Simulation summary

CaLa2BiO6 (space group R-3); PBE; E_form -2.4 eV/atom
wurtzite aluminum nitride (space group P6₃mc, hexagonal), -1.5% uniaxial strain parallel to [112̄0]; r²SCAN+D3(BJ); calculated direct gap E_g,dir 4.880 eV; vs measured: unstrained AlN (P63mc): band gap 6.0 eV (direct)